At the r²SCAN level, Cs2KZrOH5 (space group I4mm) (remark: without LO-TO splitting) shows a top zone-centre optical mode of 1460 cm⁻¹. At the SG4 level, InPO4 (space group I-4) (remark: without LO-TO splitting) shows a top zone-centre optical mode of 1015 cm⁻¹.